DFT results

With DFT-r2SCAN, we obtain for Fe4 Ni15 Ti1 (P4/mmm) (remark: the magnetic order is undecided) a largest local moment of 3.25 μ_B, a spontaneous magnetization of 1.15 T, a magnitude of the spin polarisation of the Fermi-level density of states of 58 % and a lowest energy among non-FM spin configurations, referenced to FM of 2 meV per magnetic atom.

Calculations on VW4O12 (Fmm2) with r2SCAN+U (remark: the magnetic order is undecided) yield a largest local moment of 1.76 μ_B, a spontaneous magnetization of 0.00 T, a magnitude of the spin polarisation of the Fermi-level density of states of 0.00 % and a lowest energy among non-FM spin configurations, referenced to FM of -2 meV per magnetic atom.

Calculations on Al1 Er1 Fe2 (Pmma) with DFT-r2SCAN (remark: 4f moments left out; the magnetic order is undecided) yield a largest local moment of 2.46 μ_B, a spontaneous magnetization of 0.73 T, a magnitude of the spin polarisation of the Fermi-level density of states of 14 % and a lowest energy among non-FM spin configurations, referenced to FM of 3 meV per magnetic atom.

With vdW-DF3-opt2, we obtain for Sr4N2Cl5 (Immm) a largest local moment of 0.16 μ_B, a spontaneous magnetization of 0.00 T and a lowest energy among non-FM spin configurations, referenced to FM of -12 meV per magnetic atom.

With DFT-r2SCAN, we obtain for Ge5 Mn12 (R32) (remark: the magnetic order is undecided) a largest local moment of 3.72 μ_B, a spontaneous magnetization of 0.65 T, a magnitude of the spin polarisation of the Fermi-level density of states of 19 % and a lowest energy among non-FM spin configurations, referenced to FM of -80 meV per magnetic atom.

With r2SCAN+U, we obtain for β-CrPO₄ a largest local moment of 2.41 μ_B, a spontaneous magnetization of 0.00 T and a lowest energy among non-FM spin configurations, referenced to FM of -8 meV per magnetic atom. Experimentally, it has an ordered moment of 2.5 μB (β, CrVO4 type, for Cr, neutron diffraction).

Calculations on Sr3PuO6 (R-3) with DFT-r2SCAN (remark: the magnetic order is undecided) yield a largest local moment of 2.08 μ_B, a spontaneous magnetization of 0.13 T and a lowest energy among non-FM spin configurations, referenced to FM of 0.0 meV per magnetic atom.

Calculations on Co4 Ga3 Ta1 (I4/mmm) with DFT-r2SCAN yield a largest local moment of 0.84 μ_B, a spontaneous magnetization of 0.32 T, a magnitude of the spin polarisation of the Fermi-level density of states of 11 % and a lowest energy among non-FM spin configurations, referenced to FM of 8 meV per magnetic atom.